Computed values

Formula, Theory, Remark, Result
R-3m KTbS2(0001) on I41/amd TbAsO4(100), r²SCAN+rVV10 with HSE06 band edges, 4f levels left out, valence-band edge of KTbS2 above that of TbAsO4 5.37 eV; conduction-band edge of KTbS2 above that of TbAsO4 2.51 eV
RuGe(100) (P213) covered by AgCd2GaS4(100) (Pmn21), r²SCAN+rVV10 with HSE06 band edges, -, valence-band edge of AgCd2GaS4 above that of RuGe -1.21 eV; conduction-band edge of AgCd2GaS4 above that of RuGe 0.467 eV
BaSnO3(110) (Pm-3m) covered by GdScO3(001) (Pnma), r²SCAN+rVV10 with HSE06 band edges, 4f levels left out, valence-band edge of GdScO3 above that of BaSnO3 0.656 eV; conduction-band edge of GdScO3 above that of BaSnO3 4.35 eV
InGaP2(100) (P-4m2) [zincblende (110)] covered by ScAlN2(110) (Pmc21) [wurtzite (10-10)], r²SCAN+rVV10 with HSE06 band edges, -, valence-band edge of ScAlN2 above that of InGaP2 -1.40 eV; conduction-band edge of ScAlN2 above that of InGaP2 1.03 eV